Formula, Case, Method, Remark, Result
5-layer WS₂ with AbA CaC AbA CaC AbA stacking, "stacking listed bottom to top, anions in uppercase", rev-vdW-DF2, not checked against measurements, "a (fixed at the monolayer value) 3.170 Å; areal binding energy per interlayer interface 22.54 meV/Å²; change in electrostatic potential from the bottom vacuum to the top vacuum 0.0 mV; P_2D (out of plane, positive upward) 0.000 pC/m"
elementary step CH₂CCH₂* → CH₂C* + CH₂* on Si-terminated IrSi(011) (b < a < c setting), -, harmonic transition-state theory on optB88-vdW//rev-vdW-DF2, the same calculation in rev-vdW-DF2 missed its lab check on barriers, "log10(kf/s⁻¹) at 200 °C 3.4; log10(kf/s⁻¹) at 300 °C 5.1; log10(kf/s⁻¹) at 400 °C 6.3; log10 of the reverse rate constant in s⁻¹ at 300 °C, per site at unit coverages 7.7; log10 of the reaction probability per incident gas molecule at 300 °C 0.0"